Computed values

diffusion of the interstitial C along the Σ3 (112)[1-10] symmetric tilt grain boundary in CsCl-type NiAl | GGA-PBEsol (remark: not checked against measurements) | defect segregation energy with respect to bulk NiAl (negative = bound) -1.15 eV